First-principles data

- NiPt₃La₄ in Pmm2, #25, neutral nickel self-interstitial (Niᵢ), relative to the pure elements, supercell of 32 atoms: PET-OMat-S (machine-learned potential) defect formation enthalpy ΔHf 0.3 eV
- Sc₂Se in P-3m1, #164, neutral scandium vacancy defect (Vac_Sc), simulation box of 27 atoms: PBEsol electronic density of states near the Fermi level (within about 0.4 eV) 1.073 states/eV per atom
- Mg2NiSO3 in Amm2: TPSS (remark: doubtful: it includes the strain energy of another functional's geometry) mixing energy relative to Mg₂NiO₄ and Mg₂NiS₄ in the Cmmm structure -13.24 meV atom⁻¹
- Al₄GaFe₅ in P4/mmm, #123: PBEsol enthalpy of formation -0.3 eV per atom
- Ga₂GeSe in I-42d, #122, (110) facet, 10.1 Å thick layer: OFR2 electron affinity 4.0 eV
- LaPdNi3B in P6/mmm, neutral La vacancy (6-fold site), 36-atom cell, from the pure elements: r2SCAN+rVV10+SOC (remark: doubtful: it includes the strain energy of another functional's geometry) defect formation enthalpy ΔHf 3.7 eV
- AsSeCl in P3m1, sheet, 2 layers: HSE06+D3(BJ) (remark: doubtful) electron affinity 3.9 eV
- In₂RhMg in Cmcm, #63, (001) facet, 16.8 Å thick layer: HSEsol theoretical E_gap 0.0 eV
- Y₄Se₃O₂ in C2/m, #12, sulfur at the selenium position (S_Se) (6-fold site), on 1 of 9 sublattice sites: r2SCAN+rVV10+SOC (remark: doubtful: it includes the strain energy of another functional's geometry) ΔE_sub -0.8 eV
- CoMgAs in Pnma, #62, (010) facet, 9.8 Å thick layer: HSE06 theoretical E_gap 0.0 eV
- MoN in P63/mmc, Na substituting for Mo (site 1 of 2), 2.78% Na: HSE06 electronic density of states near the Fermi level (within about 0.4 eV) 0.284 states/eV per atom
- Sn₃TiS₄Te₄ in C2/m, #12: r²SCAN a-axis length 12.84 Å, b-axis lattice constant 8.564 Å, unit-cell parameter c 7.313 Å
- PbSn2SSe2 in I4/mmm, neutral Se vacancy, 30-atom cell, from the pure elements: PBEsol defect formation enthalpy ΔHf 2.1 eV
- Co₅Mn in P4/mmm, #123, (110) facet, 3.4 Å thick layer: HSE03 theoretical E_gap 0.0 eV
- K2Li2HfSe4 in C2/m, (010) surface, 6.0 Å film: HSE06 surface energy 0.5 J/m2
- Cd2Zn2Se3Te in C2, I substituting for Te, 1 in 4: HSE06 theoretical maximum bandgap in the neighbourhood of the Fermi energy 1.589 eV, theoretical E_gap (HOMO-LUMO) 0.000 eV
- PdMo₂Hf₃ in Cmmm, #65: PBEsol bulk modulus 172 GPa
- Sc2Zr2Ag in I4/mmm, neutral Zr vacancy, 25-atom cell: HSE06 electronic density of states near the Fermi level (within about 0.4 eV) 0.915 states/eV per atom
- Nb₂PbBaO₆ in P4/mmm, #123: PBEsol electronic density of states near the Fermi level (within about 0.4 eV) 0.294 states/eV per atom
- CuCa₂Ge₂ in C2/m, #12, (010) facet, 4.3 Å thick layer: LDA electronic density of states near the Fermi level (within about 0.2 eV) 0.726 states/eV per atom
- Mo₂TiZrC₄ in C2/m, #12, (010) facet, 4.6 Å thick layer: PBEsol surface energy 3.2 J/m2
- Ni₈Pd₂CoMn in I4mm, #107: MS-B86bl total magnetic moment per atom 1.0 Bohr magnetons per atom
- Al₃MoNb₁₂ in Pmmm, #47, neutral niobium vacancy defect (Vac_Nb) (site 1 of 5), relative to the pure elements, supercell of 32 atoms: HSE06 (remark: doubtful: it includes the strain energy of another functional's geometry) defect formation enthalpy ΔHf 3.5 eV
- Cu₈Sc₈PO₁₅ in P3m1, #156: WC theoretical maximum bandgap in the neighbourhood of the Fermi energy 1.687 eV, theoretical E_gap (HOMO-LUMO) 0.000 eV